Simulation summary

When Ag7Ge [Fm-3m] (+0.5% biaxial strain in the (001) plane) is calculated with DFT-HSE06, the calculated band-gap energy is 0.00 eV. We ran DFT-PBEsol on La<sub>3</sub>Pt<sub>3</sub>Bi<sub>4</sub> [I-43d] (+1% equibiaxial strain in (001)) and found that its calculated band-gap energy is 0.00 eV. We ran LAK on AlRuNi<sub>2</sub>C [P4/mmm] and found that its calculated band-gap energy is 0.00 eV. We ran LAK on RaMnWO6 [P312] (at 6 GPa) and found that its calculated band-gap energy is 2.44 eV.